DFT results

rhombohedral NaTlI₂ (R3m) | r2SCAN+SOC | volume 39.2 Å³/atom
tetragonal MgTiGa₂ (P4/mmm), uniaxial strain ε = +1.6% along [001] | r2SCAN | volume 16.3 Å³/atom
cubic BaSiF₆ (barium hexafluorosilicate) (Fm3̄m), +1.5% (001) biaxial strain | r2SCAN+D3(BJ) | static permittivity 4.7
MgCd2Sn (P4/mmm) | r2SCAN (remark: without LO-TO splitting) | top optical phonon 182 cm-1
orthorhombic NbInPb (Cmcm) | PBEsol | volume 21.5 Å³/atom
tetragonal Cs₃Au₂Br (P4/mmm) | HLE16 | hole mass (harmonic mean over directions) 0.635 m_e
Ba2Mg3Si (R-3m) | PBEsol | density 3.680 g/cm³ | mean distance to the nearest neighbour 3.231 Å | lattice constant a 6.078 Å | lattice constant c 15.89 Å | mean distance from the Si site to its 6 nearest neighbours 3.177 Å
trigonal ordered Ga₀.₅Al₀.₅P₀.₇₅As₀.₂₅ (P3m1) | r2SCANh | volume 20.9 Å³/atom
NiSnGe (F-43m) | r2SCAN | phonon-limited resistivity at 300 K 11.6 μΩ cm
trigonal ordered Cd₀.₇₅Zn₀.₂₅S₀.₅Te₀.₅ (P3m1) | PET-MAD-S 1.6 (machine-learned potential) | lowest optical phonon at the zone centre (negative if imaginary) 26.65 cm⁻¹
NbAuAl2 (P4/mmm), +1% biaxial strain in the (100) plane | rMS-RPBEl | volume 16.3 Å³/atom
cubic ordered Mg₀.₅Zn₀.₅La (Fm3̄m) | optB86b-vdW | energy of formation -0.18 eV/atom
CsRbCa2As2 (P4mm) | LDA | volume 33.2 Å³/atom
PbSiGe2 (C2/m) | LDA | bulk modulus 62 GPa
monoclinic ordered Sn₀.₅Ge₀.₅S₀.₇₅Se₀.₂₅ (Cm), +1% (001) biaxial strain | PBEsol | strain normal to the (001) plane -0.647 %
tetragonal Y₄SbS₃ (I4/mmm) | PBEsol | bulk modulus 88 GPa
cubic ordered Sn₀.₃₇₅Si₀.₆₂₅ (P4̄3m) | SCAN | volume 25.0 Å³/atom
monoclinic CaTlSbI₄Br₂ (C2) | TASK | hole mass (harmonic mean over directions) 1.625 m_e
cubic RhSn₂ (Fm3̄m), -1% (001) biaxial strain | PBEsol | density of states within about 0.2 eV of the Fermi level 0.379 states/eV per atom | mean Fermi velocity 8.451 10⁵ m/s | energy relative to the unstrained cell 1.953 meV/atom | mean in-plane stress, positive in tension -1.537 GPa
tetragonal BeHg₂Zn₂Se₅ (I4̄m2), uniaxial strain ε = -2.4% along [100] | PBEsol | volume 23.3 Å³/atom
triclinic SnPbAuCl₇ (P1) | PBEsol | volume 27.3 Å³/atom
orthorhombic ordered Ge₀.₆₂₅Si₀.₃₇₅ (Amm2) | PBEsol (remark: without LO-TO splitting) | top optical phonon 457 cm-1
trigonal CaPd₂AgZn₂ (P3̄m1) | r2SCAN | density 7.461 g/cm³ | mean distance to the nearest neighbour 2.682 Å | lattice constant a 4.369 Å | lattice constant c 6.617 Å | mean distance from the Pd site to its 10 nearest neighbours 2.835 Å
tetragonal Cs₂BaH₄ (I4/mmm) | WC | elastic Debye temperature 165.5 K